Computed values

HSE06 predicts that Mg6GeO8 (#225) has a formation energy per atom of -2.61 eV per atom.
rev-vdW-DF2 predicts that Al2SiSe (#122) has a formation energy per atom of -0.33 eV per atom.
r2SCAN predicts that Ti3NbC4 (#221) has a formation energy per atom of -0.92 eV per atom.
r2SCAN gives Co9Ge4B2 (I-42m) a formation energy per atom of -0.11 eV per atom.
r2SCAN predicts that FeIr2 (Immm) has a formation energy per atom of -0.05 eV per atom.
r2SCAN predicts that U2Tc (Cmmm) has a formation energy per atom of 0.03 eV per atom.
HSEsol gives ScGaO3 (#12) a formation energy per atom of -2.94 eV per atom.
r2SCAN gives ThCu6Al6 (Immm) a formation energy per atom of -0.34 eV per atom.
r2SCAN gives Sr4PdCu3 (#187) a formation energy per atom of -0.21 eV per atom.
r²SCAN+U predicts that Mn2FeO5 (P21/m) has a formation energy per atom of -1.80 eV per atom.
r2SCAN gives CaPdIn4 (#63) a formation energy per atom of -0.53 eV per atom.
r²SCAN+rVV10 gives MnAl2O4 spinel a formation energy per atom of -2.98 eV per atom. In the lab, it shows a formation enthalpy of -2100.4 kJ/mol (cubic, 298 K).
r²SCAN+U predicts that Cs3CoBr5 (#140) has a formation energy per atom of -1.65 eV per atom.
r2SCAN gives CrGa2 (#123) a formation energy per atom of -0.08 eV per atom.
HSE06+D3 predicts that Na2PbP2O7 (#2) has a formation energy per atom of -2.25 eV per atom.
r²SCANh gives HfV2O6 (C2/m) a formation energy per atom of -3.03 eV per atom.
r2SCAN gives Cu2SiTe3 (#44) a formation energy per atom of -0.11 eV per atom.
r2SCAN predicts that Ruddlesden-Popper Sr2MoO4 has a formation energy per atom of -2.75 eV per atom.
revTPSS gives Ca2Ag5 (#72) a formation energy per atom of -0.16 eV per atom.
r2SCAN predicts that InAlO2 (R-3m) has a formation energy per atom of -2.39 eV per atom.
r2SCAN predicts that CaTb2S4 (#227) has a formation energy per atom of -2.38 eV per atom.
r2SCAN gives Sr3Al3N5 (#2) a formation energy per atom of -1.29 eV per atom.
optB86b-vdW predicts that Y2InGe2 (P4/mbm) has a formation energy per atom of -0.78 eV per atom.
r2SCAN gives HoCoO3 (Pnma) a formation energy per atom of -2.66 eV per atom.